First-principles data

Sc2InAlN4 in C2/m, -0.8% uniaxial strain parallel to [100] / DFT-PBEsol / strain energy: 0.839 meV/atom / longitudinal stress in uniaxial tension (+) or compression (−): -2.906 GPa
zinc-blende MgTe, +1.2% uniaxial strain parallel to [110] / DFT-PBEsol / strain energy: 0.427 meV/atom / longitudinal stress in uniaxial tension (+) or compression (−): 0.388 GPa
B2NP in P3m1, -1.5% (11-20) biaxial strain / DFT (r2SCAN) / strain energy: 8.086 meV/atom / ⟨σ∥⟩ (tension positive): -9.781 GPa
RbBe2F5 in C2, +4.5% shear deformation between [001] and [010] / PET-OMAD-S (machine-learned potential) / strain energy: 1.177 meV/atom / shear stress σs: 0.580 GPa
ZB GaAs, +2.25% shear deformation between [110] and [001] / r2SCAN+D3(BJ) / strain energy: 2.131 meV/atom / shear stress σs: 1.365 GPa
KAgF2 in P63/mmc, +1.5% (11-20) biaxial strain / DFT (r2SCAN) / strain energy: 1.359 meV/atom / ⟨σ∥⟩ (tension positive): 0.896 GPa
MgCdZn2S4 in P-42m, -1% biaxial strain in the (001) plane / PBEsol+D3(BJ) / strain energy: 0.988 meV/atom / ⟨σ∥⟩ (tension positive): -0.699 GPa
In3Al2As5 in R3m, +1.5% uniaxial strain along [0001] / vdW-DF3-opt1 / strain energy: 1.740 meV/atom / longitudinal stress in uniaxial tension (+) or compression (−): 1.475 GPa
Cu2Al2S3Te in C2, (100) plane strained biaxially by +2.25%, remaining dimensions unchanged / DFT (r2SCAN) / strain energy: 9.973 meV/atom / ⟨σ∥⟩ (tension positive): 3.291 GPa
ordered Ga0.25Al0.75N in R-3m, -1.5% uniaxial strain parallel to [1-100] / DFT (r2SCAN) / strain energy: 3.441 meV/atom / longitudinal stress in uniaxial tension (+) or compression (−): -8.541 GPa
θ-Al2O3 in C2/m, +0.8% uniaxial strain parallel to [100] / DFT (r2SCAN) / strain energy: 0.351 meV/atom / longitudinal stress in uniaxial tension (+) or compression (−): 1.733 GPa
lithium niobate-type MgTiO3, +2% strain along the [11-20] axis, no transverse cell relaxation / DFT (r2SCAN) / strain energy: 4.111 meV/atom / longitudinal stress in uniaxial tension (+) or compression (−): 6.357 GPa
2H-Au, -1% uniaxial strain parallel to [11-20] / hybrid DFT (HSE06) (remark: doubtful: the k-mesh, or the interpolation on it, may be too coarse) / strain energy: -0.992 meV/atom / longitudinal stress in uniaxial tension (+) or compression (−): 0.754 GPa
MgBe2ZnS4 in P-42m, +2% biaxial strain in the (001) plane / DFT (r2SCAN) / strain energy: 4.767 meV/atom / ⟨σ∥⟩ (tension positive): 2.116 GPa
Ga4B2As3Sb3 in P3m1, +1.5% (0001) biaxial strain / hybrid DFT (HSE06) / strain energy: 4.436 meV/atom / ⟨σ∥⟩ (tension positive): 2.034 GPa
tetragonal PbTiO3 in P4mm, +1% uniaxial strain parallel to [100] / DFT (r2SCAN) / strain energy: 0.517 meV/atom / longitudinal stress in uniaxial tension (+) or compression (−): 1.258 GPa